First-principles data

| Compound | Space group | Functional | Formation energy [eV per atom] |
|---|---|---|---|
| BaH₂SeI₂ | Pnma | r²SCAN | -1.05 |